Relaxed structures from a DFT study of the etch step (*O)3SiF + HCl(g) → (*O)2SiClF + *OH (HCl breaking the Si-O back bond; once the site has reacted with 1 HF) on bare α-quartz SiO2(0001), closed by siloxane bridges

They can include metastable forms, forms that only their symmetry keeps from distorting, and reference structures, such as a clean host or a free molecule. Many lattices were held, and may come from another functional. Learned potentials proposed many of the starting structures, and made any amorphous part.

A slab (1 Cl, 1 F, 16 H, 77 O and 35 Si atoms), relaxed in r2SCAN+rVV10 with the first 56 atoms held:
130
Lattice="12.8783 0 0 -6.4392 11.153 0 0 0 25" pbc="T T F"
O 4.898 0.035 6
H 0.004 0.703 6.009
O 0.299 1.628 6
H 8.283 2.296 6.009
O 8.578 3.221 6
H 3.683 3.89 6.009
O 3.978 4.815 6
H -0.916 5.483 6.009
O -0.621 6.408 6
H 7.363 7.076 6.009
O 7.658 8.001 6
H 2.764 8.669 6.009
O 3.058 9.595 6
H -1.836 10.263 6.009
H 6.634 0.006 6.192
H 2.035 1.599 6.192
H 10.314 3.192 6.192
H 5.714 4.786 6.192
H 1.115 6.379 6.192
H -3.484 7.972 6.192
H 4.794 9.565 6.192
O 7.541 0.274 6.441
O 2.942 1.867 6.441
O -1.658 3.46 6.441
O 6.621 5.053 6.441
O 2.022 6.647 6.441
O -2.578 8.24 6.441
O 5.701 9.833 6.441
Si 4.106 0.968 7.098
Si -0.493 2.562 7.098
Si 7.786 4.155 7.098
Si 3.187 5.748 7.098
Si -1.413 7.341 7.098
Si 6.866 8.935 7.098
Si 2.267 10.528 7.098
O 9.677 0.513 7.697
O 5.077 2.107 7.697
O 0.478 3.7 7.697
O 8.757 5.293 7.697
O 4.157 6.887 7.697
O -0.442 8.48 7.697
O -5.042 10.073 7.697
O -0.869 1.538 8.291
O 7.41 3.131 8.291
O 2.81 4.724 8.291
O -1.789 6.317 8.291
O 6.49 7.911 8.291
O 1.891 9.504 8.291
O -2.709 11.097 8.291
Si 10.744 0.739 8.89
Si 6.144 2.333 8.89
Si 1.545 3.926 8.89
Si -3.054 5.519 8.89
Si 5.225 7.113 8.89
Si 0.625 8.706 8.89
Si -3.974 10.299 8.89
O 6.56 0.883 9.446
O 1.955 2.473 9.437
O 10.165 4.051 9.438
O -3.559 8.84 9.432
O 4.699 10.438 9.45
O 5.64 5.668 9.47
O 0.946 7.242 9.507
O 10.171 1.594 10.146
O 5.526 3.162 10.118
O 0.929 4.745 10.143
O -3.635 6.355 10.134
O 4.622 7.951 10.126
O 0.079 9.564 10.146
O -4.528 11.122 10.144
Si 1.898 1.475 10.701
Si 10.315 3.099 10.728
Si 5.569 4.655 10.72
Si -3.643 7.861 10.704
Si 4.608 9.451 10.718
Si 0.048 11.07 10.73
Si 0.919 6.253 10.776
H -0.402 3.858 10.898
O -1.158 3.518 11.403
O 0.563 1.55 11.591
O 7.911 7.988 11.633
O 5.159 0.02 11.658
O 7.713 0.342 11.702
O 3.115 1.877 11.677
O 4.271 4.789 11.684
O 6.859 4.915 11.658
O 2.184 6.609 11.701
O -2.385 8.197 11.665
O 3.283 9.56 11.65
O 5.844 9.812 11.692
O -0.354 6.181 11.783
O 9.32 3.28 11.983
H -1.117 2.785 12.828
Si 0.416 1.46 13.215
Si 7.825 0.367 13.328
Si 3.172 1.933 13.302
Si 4.233 4.616 13.309
Si 7.007 5.038 13.274
Si 2.316 6.691 13.324
Si 7.865 7.822 13.259
Si -2.282 8.314 13.284
Si 3.23 9.418 13.279
Si 5.963 9.894 13.312
Si -1.348 11.037 13.287
Si -0.441 6.146 13.421
O -1.025 2.086 13.526
Si 9.025 3.015 13.562
O 7.98 6.262 13.64
O 4.219 3.067 13.733
O 3.323 7.87 13.703
O -1.263 9.481 13.688
O -5.921 11.082 13.719
O 3.719 0.512 13.831
O 8.911 1.433 13.818
O 6.521 8.474 13.836
O 1.865 10.057 13.815
O 6.358 0.647 13.936
O 1.69 2.226 13.869
O 7.577 3.662 13.855
O 2.9 5.3 13.874
O 5.551 5.31 13.92
O -1.77 6.911 13.869
O -3.747 8.599 13.888
O 4.503 10.156 13.934
O 0.863 6.934 13.963
O -0.474 4.682 14.093
O 10.025 3.701 14.603
Si -1.457 4.121 15.267
F -1.772 5.323 16.242
Cl -0.593 2.741 16.448

A slab (1 Cl, 1 F, 16 H, 77 O and 35 Si atoms), relaxed in r2SCAN+rVV10 with the first 56 atoms held:
130
Lattice="12.8783 0 0 -6.4392 11.153 0 0 0 25" pbc="T T F"
O 4.898 0.035 6
H 0.004 0.703 6.009
O 0.299 1.628 6
H 8.283 2.296 6.009
O 8.578 3.222 6
H 3.683 3.89 6.009
O 3.978 4.815 6
H -0.916 5.483 6.009
O -0.621 6.408 6
H 7.363 7.076 6.009
O 7.658 8.001 6
H 2.764 8.669 6.009
O 3.058 9.595 6
H -1.836 10.263 6.009
H 6.634 0.006 6.192
H 2.035 1.599 6.192
H 10.314 3.192 6.192
H 5.714 4.786 6.192
H 1.115 6.379 6.192
H -3.484 7.972 6.192
H 4.794 9.565 6.192
O 7.541 0.274 6.441
O 2.942 1.867 6.441
O -1.658 3.46 6.441
O 6.621 5.054 6.441
O 2.022 6.647 6.441
O -2.578 8.24 6.441
O 5.701 9.833 6.441
Si 4.106 0.968 7.098
Si -0.493 2.562 7.098
Si 7.786 4.155 7.098
Si 3.186 5.748 7.098
Si -1.413 7.342 7.098
Si 6.866 8.935 7.098
Si 2.267 10.528 7.098
O 9.677 0.514 7.697
O 5.077 2.107 7.697
O 0.478 3.7 7.697
O 8.757 5.293 7.697
O 4.157 6.887 7.697
O -0.442 8.48 7.697
O -5.042 10.073 7.697
O -0.869 1.538 8.291
O 7.41 3.131 8.291
O 2.81 4.724 8.291
O -1.789 6.317 8.291
O 6.49 7.911 8.291
O 1.891 9.504 8.291
O -2.709 11.097 8.291
Si 10.744 0.739 8.89
Si 6.144 2.333 8.89
Si 1.545 3.926 8.89
Si -3.054 5.519 8.89
Si 5.224 7.113 8.89
Si 0.625 8.706 8.89
Si -3.974 10.299 8.89
O 6.556 0.883 9.449
O 1.932 2.465 9.433
O -3.559 8.844 9.44
O 4.695 10.431 9.44
O 10.184 4.06 9.451
O 5.638 5.672 9.481
O 0.964 7.249 9.504
O 5.517 3.161 10.117
O 0.962 4.759 10.146
O -3.636 6.36 10.131
O 4.586 7.942 10.114
O 0.07 9.564 10.147
O -4.547 11.115 10.14
O 10.197 1.598 10.154
Si 1.843 1.467 10.692
Si 10.385 3.106 10.747
Si 5.561 4.651 10.723
Si -3.64 7.859 10.708
Si 4.591 9.44 10.7
Si 0.033 11.07 10.731
Si 0.94 6.262 10.772
H -0.393 3.891 10.874
O -1.098 3.512 11.416
O 0.486 1.52 11.558
O 7.918 7.967 11.648
O 3.28 9.581 11.649
O 5.143 0.036 11.66
O 7.698 0.337 11.707
O 3.046 1.876 11.685
O 4.265 4.778 11.694
O 6.851 4.907 11.662
O 2.2 6.631 11.704
O -2.386 8.209 11.672
O 5.844 9.75 11.666
O -0.339 6.201 11.769
O 9.337 3.298 11.965
Si 0.34 1.416 13.168
Si 7.815 0.381 13.328
Si 3.088 1.934 13.307
Si 4.216 4.609 13.319
Si 7.005 5.007 13.277
Si 2.323 6.715 13.326
Si 7.874 7.783 13.27
Si -2.281 8.318 13.29
Si 3.237 9.441 13.276
Si 5.995 9.842 13.275
Si -1.375 11.062 13.289
Si -0.43 6.145 13.402
Si 9.053 3.022 13.53
O 11.718 1.835 13.584
O -5.867 11.024 13.638
O 7.981 6.226 13.654
O 3.329 7.898 13.71
O -1.286 9.505 13.698
O 3.684 0.528 13.832
O 8.931 1.433 13.803
O 1.584 2.221 13.838
O 4.131 3.066 13.754
O 7.591 3.632 13.842
O 6.516 8.427 13.836
O 1.884 10.085 13.834
O 6.346 0.662 13.935
O 2.907 5.332 13.889
O 5.552 5.259 13.936
O -1.754 6.915 13.861
O -3.748 8.568 13.908
O 4.539 10.173 13.912
O 0.865 6.945 13.958
H 11.261 1.19 14.143
O -0.463 4.678 14.074
O 10.033 3.685 14.61
Si -1.456 4.156 15.245
F -1.775 5.356 16.218
Cl -0.59 2.774 16.434
